- CsMn$_{4}$O$_{8}$ [C2/m, monoclinic]: r2SCAN+U gap slope with pressure -11.6 meV/GPa, calculated gap slope with log volume 0.47 eV, calculated least direct gap slope with log volume 0.68 eV, log moment slope with log volume 0.19, hydrostatic bulk modulus 40.2 GPa
- Ca$_{2}$Au$_{3}$Sn [Fmmm, orthorhombic]: DFT-r2SCAN formation energy -0.72 eV/atom